DFT results

Formula  Case  Theory  Remark  Quadrupole coupling C_Q of ¹⁷O [MHz]  Field-gradient asymmetry η
amorphous InGaZnO4 of low density (5.24 g/cm³)  O atom (bonded to 2 In and 1 Zn; 3.67 Å from the defect) at an O vacancy (charge +2; the missing O was bonded to 1 Ga and 2 Zn; nearest metals Zn at 2.1 Å, Zn at 3.1 Å, Zn at 3.3 Å, Zn at 3.4 Å and In at 3.4 Å)  r2SCAN  such values missed their lab check; a learned potential made the glass; includes a lasting rearrangement of the glass  5.02  0.51